{"formula": "α-AlF3(01-12) with one added AlF3 unit", "case": "reaction Al(tfac)3* → Al(tfac)3(g) (tfac = trifluoroacetylacetonate) at the added Al atom (originally bonded to 5 F), 1.92 nm² cell", "xc": "HSE06-D3(BJ)//r2SCAN+rVV10", "remark": "not checked against measurements; a state may be metastable", "desorption energy (E_des) of the etch product [eV]": 3.24}
{"formula": "t-phase ZrO2 (space group P42/nmc) with 6.25 cation% Sr and 6.25 cation% Mo", "case": "unstressed, disorder represented by a single Zr28Sr2Mo2O64 quasirandom cell", "xc": "DFT-r2SCAN", "remark": "the same calculation in r2SCAN+rVV10 missed its lab check", "relative energy (polar Pca2_1 phase = 0) [meV per formula unit]": -29.8}
{"formula": "one Ge atom on the otherwise adsorbate-free, distorted (100) surface of cubic TaN", "xc": "rev-vdW-DF2", "remark": "a soft, vacancy-free slab, unlike the real crystal", "nearest-neighbour distance to N at the saddle point for the most facile hop [Å]": 2.67, "adatom z coordinate at the saddle point of the easiest hop, with the clean surface's topmost atom at z = 0 [Å]": 1.75, "q_Bader at the saddle point of the easiest hop [e]": -0.13, "absolute value of the Hirshfeld-projected spin moment on the adatom, easiest-hop TS [Bohr magnetons]": 0.00}
{"formula": "cubic diamond (carbon)", "case": "v_C-S_C complex, total spin moment of 1 μB in the -1 charge state and 0 μB in the -2 charge state", "xc": "HISS", "remark": "this method missed its lab check", "(2−/1−) CTL above the VBM [eV]": 5.15, "(2−/1−) CTL below the CBM [eV]": 0.87}
{"formula": "Ni (bulk)", "sg": "Fm-3m", "case": "etch reaction Ni(s) + 4 CO(g) → Ni(CO)4(g)", "xc": "rev-vdW-DF2//r2SCAN+rVV10", "remark": "not checked against measurements", "overall reaction energy per atom removed [eV]": -2.84}
{"formula": "bare Au(111) surface", "case": "band of the symmetric C-H stretch of CH3 bonded to Si (3 modes per cell) at the reacting site after the step SiMe3(NMe2) → SiMe3* + NMe2*, 1.2 nm² per periodic cell", "xc": "rev-vdW-DF2", "remark": "such values missed their lab check in r2SCAN+rVV10; the real surface's full reconstruction is left out; the product may have lower forms", "intensity-weighted mean harmonic frequency [cm⁻¹]": 2915}
{"formula": "amorphous In-Ga-Zn-O (In:Ga:Zn = 1:4:1)", "case": "In atom (with a share of the trapped electrons; neighbours O at 2.16, 2.16 and 2.17 Å; nearest metal Zn at 2.63 Å; 4.05 Å from the defect) at an O vacancy holding one H (charge -1; as H on metal; the missing O was bonded to 1 In, 1 Ga and 1 Zn; nearest metals Ga at 1.7 Å, In at 2.0 Å, Zn at 2.2 Å, Ga at 3.2 Å and Ga at 3.7 Å)", "xc": "LAK on r2SCAN geometries", "remark": "such values missed their lab check, which had only other elements; a learned potential made the glass; metals trap two of the electrons, and in HSE06 such forms are almost never as stable as charge +1", "indium-115 quadrupolar coupling C_Q [MHz]": -312, "EFG asymmetry parameter η": 0.62}
{"formula": "oxygen vacancy near the a-La2O3/a-SiO2 interface", "case": "z = 3.1 Å into a-La2O3 (z = 0 at interface 1), bonding neighbors: 4 La", "xc": "DFT-HSE06", "remark": "one site in one model", "total spin magnetisation in charge state -2 [Bohr magnetons]": 0.00, "d(La–La), shortest across the vacancy in the -2 charge state [Å]": 3.79, "largest atomic Hirshfeld spin population, on La, charge state -2 [Bohr magnetons]": 0.06}
{"formula": "monoclinic ZrO2", "sg": "P21/c", "case": "Nb on Zr's site next to Sr on Zr's site, charge -2, spin 1/2, about C1 symmetry, nucleus: O with 1 Zr at 1.99 Å, 1 Nb at 2.01 Å and 1 Sr at 2.44 Å, 2.01 Å from the atom with the most spin", "xc": "r2SCAN on HSE06 geometries", "remark": "in a test radical the isotropic part was over 25% off the all-electron value", "isotropic ¹⁷O HFCC [MHz]": 0.72, "anisotropic part b of the ¹⁷O hyperfine interaction (A∥ = a_iso + 2b) [MHz]": -3.48}
{"formula": "a single W adatom on Cu(100) with W in a quarter of its top layer", "xc": "DFT-PBEsol", "remark": "not checked against measurements; a lower site may have been missed; the adatom is metastable, as it's lower once it enters or rearranges the surface; it may sink or react before it hops; the adatom is partly embedded, or the surface buckles under it; the added element's arrangement is assumed", "activation energy for adatom exchange with a surface atom [eV]": 0.221}
{"formula": "C on O's site with added H near the interface of amorphous Al2O3 on amorphous InGaZnO4", "case": "6.3 Å into the amorphous InGaZnO4 from interface 2", "xc": "DFT-HSE06", "remark": "one site in one model; the passivant doesn't stay bonded at the defect", "total spin magnetisation in charge state +4 [Bohr magnetons]": 1, "largest atomic Hirshfeld spin population, on C, charge state +4 [Bohr magnetons]": 0.37}
{"formula": "gallium nitride (GaN)", "case": "Mn_Ga-As_N complex, charge +2, spin 1, about C3v symmetry, nucleus: Ga with 4 N at 1.94 to 1.98 Å, 4.75 Å from the atom with the most spin", "xc": "DFT-HSE06", "⁶⁹Ga quadrupole coupling constant [MHz]": 13.6, "EFG asymmetry parameter η": 0.00, "net spin within the atom's Voronoi cell [electrons]": 0.001, "spin-up minus spin-down p occupation in the atom's PAW sphere [electrons]": 0.001}
{"formula": "amorphous In-Ga mixed oxide with a molar In-to-Ga ratio of 3:1", "case": "H atom (neighbours In at 1.87 Å (which has 4 O), In at 2.18 Å (5 O), In at 2.19 Å (5 O); nearest O at 2.37 and 2.47 Å) at an O vacancy with one H 2.3 Å away (charge -1; as H on metal; the missing O was bonded to 3 In; the metals nearest to the vacant site are In at 1.3 Å, In at 2.0 Å, In at 2.5 Å, In at 3.7 Å and In at 3.8 Å)", "xc": "LAK on r2SCAN geometries", "remark": "such values missed their lab check, which had only other elements; a learned potential made the glass; the structure isn't a minimum in HSE06; it may ionize in a larger cell; metals trap two of the electrons, and in HSE06 such forms are almost never as stable as charge +1", "electric quadrupole coupling constant C_Q of the ²H nucleus [MHz]": 0.031, "EFG asymmetry parameter η": 0.50}
{"formula": "indium aluminum phosphide (InAlP2)", "sg": "P-4m2", "case": "point defect Au_In, each chemical potential set to the energy per atom of the pure element", "xc": "r2SCAN with HSE06 band edges", "remark": "not checked against measurements", "formation energy for EF in the middle of the band gap [eV]": 1.96, "favoured charge state with the Fermi energy at the middle of the band gap [e]": -1}
{"formula": "monoclinic HfO2", "sg": "P21/c", "case": "La on Hf's site next to N on O's site, charge -1, spin 1/2, on the O site with 4 Hf at a mean 2.20 Å, about C1 symmetry, nucleus: O with 4 Hf at 2.11 to 2.32 Å, 2.58 Å from the atom with the most spin", "xc": "r2SCAN on HSE06 geometries", "remark": "this charge is never the stable one; in a test radical the isotropic part was over 25% off the all-electron value", "isotropic ¹⁷O HFCC [MHz]": -16.7, "anisotropic part b of the ¹⁷O hyperfine interaction (A∥ = a_iso + 2b) [MHz]": -6.29}
{"formula": "excess Rh atom in non-crystalline Na2Si2O5", "case": "defect charge +1, EF at mid-gap, mean over cells (lowest-energy site in each)", "xc": "DD-PBE0 on r2SCAN geometries", "remark": "not checked against measurements; a learned potential made the glass", "solution energy (atomic Rh reference) [eV]": -2.93}
{"formula": "removal of AsH3 from gaseous ZrCl4(AsH3) to leave ZrCl4", "xc": "CCSD(T)//ωB97X-D3(BJ)", "remark": "not checked against measurements", "ΔE_diss(0 K) [eV]": 0.27}
{"formula": "magnesium zinc selenide (MgZnSe2)", "sg": "P-4m2", "case": "point defect Ru_Mg, ordered alloy", "xc": "r2SCAN+rVV10 with HSE06 band edges", "remark": "such peaks were too low in GaN", "free-to-bound emission peak (radiative electron capture, initial q = +2) [eV]": 1.85}
{"formula": "clean (10-10)-oriented AlN surface", "case": "N atom (in C2H6N; bonded to 2 C, and to Al of the surface) of reacted W(NtBu)2(NMe2)2 (split into C10H24N3W (on Al and N) and C2H6N (on Al)), θ = 0.59 nm⁻²", "xc": "r2SCAN+rVV10", "remark": "other products may be lower", "smallest bonded N–C distance [Å]": 1.42, "longest N–C bond length [Å]": 1.46, "N(adsorbate)-Al(surface) bond distance [Å]": 1.87, "height along the surface normal, measured from the adsorbate-free slab's topmost heavy atom [Å]": 1.9}
{"formula": "bare α-Al2O3(0001)", "case": "reaction Al* + 3 HCl(g) + NMe3(g) → Al vacancy holding 3 H + AlCl3(NMe3)(g) at a top Al atom (originally bonded to 3 O), 1.37 nm² cell", "xc": "r2SCAN+rVV10", "remark": "not checked against measurements", "overall reaction energy per atom removed [eV]": -3.34}
{"formula": "amorphous In-Zn mixed oxide with a molar In-to-Zn ratio of 2:1", "case": "O atom (bonded to 3 In and 1 Zn at 2.09 to 2.18 Å), no defects, quench #8", "xc": "LAK on r2SCAN geometries", "remark": "such values missed their lab check; a learned potential made the glass", "¹⁷O NMR quadrupolar coupling parameter C_Q [MHz]": 2.46}
{"formula": "O2 adsorbed on the (10-15) surface of ruthenium precovered with 1.2 dmpd per nm²", "case": "1.69 nm² cell, dmpd: 2,4-dimethylpentadienyl", "xc": "RPBE//rev-vdW-DF2", "remark": "the same calculation in rev-vdW-DF2 missed its lab check on clean surfaces; an adsorbed state may be short-lived; it may split as it lands", "Ead (negative = bound) [eV]": -2.32}
{"formula": "amorphous In-Ga oxide (In:Ga = 1:5)", "case": "O atom (bonded to 3 Ga; 2.93 Å from the defect) at an O vacancy holding one H (charge -1; as H on metal; the missing O was bonded to 1 In and 2 Ga; nearest metals Ga at 1.6 Å, Ga at 2.0 Å, In at 2.2 Å, Ga at 3.3 Å and Ga at 3.3 Å)", "xc": "LAK on r2SCAN geometries", "remark": "such values missed their lab check; a learned potential made the glass; metals trap two of the electrons, and in HSE06 such forms are almost never as stable as charge +1", "¹⁷O NMR quadrupolar coupling parameter C_Q [MHz]": 5.28}
{"formula": "an O vacancy with added NH near the interface of amorphous HfO2 on amorphous SiO2", "case": "1.2 Å into the amorphous HfO2 from interface 1", "xc": "DFT-r2SCAN", "remark": "one site in one model; a nearby site is lower; a lower state of another sort isn't counted; a lower structure may be missing; not checked against measurements", "energy of the passivating reaction with atom exchange against N2 and H2 molecules (negative when exothermic), Fermi level mid-gap in amorphous HfO2 [eV]": -2.02, "ΔE for passivation by NH3 with H2 released, negative if exothermic, EF at mid-gap of a-HfO2 [eV]": -1.03}
{"formula": "Ta", "sg": "P42/mnm", "case": "interstitial Ir", "xc": "optB86b-vdW on r2SCAN geometries", "remark": "not checked against measurements", "dissolution energy of Ir, referenced to bulk Ir [eV]": 1.61}
{"formula": "pristine W(110)", "case": "surface W atom (bonded to 10 W, and to O and C of the adsorbate; 0.1 Å above the adsorbate-free surface's top heavy atom; one of 3 alike) beside intact adsorbed W(CO)6, θ = 0.88 nm⁻²", "xc": "r2SCAN ΔSCF on r2SCAN+rVV10 geometries", "remark": "its lab check passed, but had no case like this; partly dissociated, with a bond stretched by over 18%; at best metastable, as a reacted form is lower", "binding energy of the W 4f7/2 photoemission line (zero at the Fermi level, calibrated using one measured line) [eV]": 31.51, "W 4f7/2 binding energy shift relative to the substrate peak [eV]": 0.12, "initial-state component of the W 4f7/2 binding energy shift with respect to the substrate line [eV]": 0.24, "final-state contribution to the W 4f7/2 core-level shift relative to the substrate peak [eV]": -0.12}
{"formula": "aqueous oxidation of the Si-P bond of SiH2(OH)-PH2 (a cluster model of phosphorus-doped silicon) by peracetic acid with HF", "case": "stepwise oxidation mechanism, with 3 additional explicit waters, etchant as a preformed complex at 1 M", "xc": "LC-ωPBE-D3(BJ)/SMD//B3LYP-D4", "remark": "this method missed its lab check", "reactant-complex free energy at 25 °C, referenced to the free reactants [kJ mol⁻¹]": 20.5, "ΔG of the adduct intermediate with respect to the separate reactants at 25 °C [kJ mol⁻¹]": 53.2, "relative Gibbs energy of transition state 2 (separated reactants = 0), P–O formation with Si–P and O–O cleavage and 2 H transfers, 25 °C [kJ mol⁻¹]": 100.9, "free energy of the product complex with respect to the isolated reactants at 25 °C [kJ mol⁻¹]": -422.1}
{"formula": "ZrSi2", "sg": "Cmcm", "case": "Ir migration by the vacancy mechanism, on Si's site, paired with a vacancy of Si, axes c < a < b", "xc": "DFT-r2SCAN", "remark": "not checked against measurements", "solute–vacancy binding energy (positive = attractive) [eV]": -0.28}
{"formula": "polar orthorhombic (Pca21) HfO2 with Al on 6.25% of the cation sites and H on 3.12% of the anion sites", "case": "stress-free, one quasi-random Hf30Al2O62H2 cell, single domain, axis 1 the long one and 3 along the polarization as counted from fluorite", "xc": "DFT-r2SCAN", "remark": "not checked against measurements", "piezoelectric stress coefficient e33 [C/m2]": -1.56, "piezoelectric stress coefficient e31 [C/m2]": -1.94, "piezoelectric stress coefficient e32 [C/m2]": -1.47, "piezoelectric stress coefficient e15 [C/m2]": -0.36, "piezoelectric stress coefficient e24 [C/m2]": 0.61}
{"formula": "quartz (silica)", "sg": "P3221", "case": "Hf_Si-As_Si complex, charge 0, spin 1/2, about C1 symmetry, nucleus: O with 1 Si at 1.63 Å and 1 As at 1.75 Å, 1.75 Å from the atom with the most spin", "xc": "DFT-HSE06", "remark": "this charge is never the stable one", "spin-up minus spin-down p occupation in the atom's PAW sphere [electrons]": 0.043}
{"formula": "CF2C(O)CHC(CF3)O on Al/Cu-terminated η2-CuAl(001) (axis setting b < c < a)", "xc": "rev-vdW-DF2", "remark": "some starts fell apart, so it may be short-lived", "q_Bader(ads) [e]": -1.97, "change in work function due to adsorption of one adsorbate per 1.48 nm² [eV]": 0.50, "harmonic ν_max of the adsorbate [cm⁻¹]": 3125}
{"formula": "indium aluminum arsenide (In3AlAs4)", "sg": "P-43m", "case": "point defect Pd_In, ordered alloy", "xc": "DD-RSH-CAM", "remark": "spin-orbit coupling matters here, and is left out; less sure for a partly filled d or f shell; a charge may not be stable", "(0/1+) CTL above the VBM [eV]": 0.11, "(0/1+) CTL below the CBM [eV]": 1.04}